Calculated properties

Q: What does r²SCAN+rVV10 give for HfCl$_{4}$ adsorbed on bare C(100)-(2×1), symmetric-dimer reconstruction (adsorbed as the whole molecule, 0.99 per square nanometre) (remark: a lower magnetic state wasn't used)?
A: The shortest bond from adsorbate Hf to surface C is 2.33 Å, the shortest bond from adsorbate Cl to surface C is 1.84 Å and the largest change in Hf-Cl bond length on adsorption is 0.397 Å.

Task: estimate the vdW-DF2 result for HfCl$_{4}$ on the bare TiC(100) surface (adsorbed as the whole molecule, 0.82 per square nanometre).
Answer: shortest bond from adsorbate Hf to surface C 2.13 Å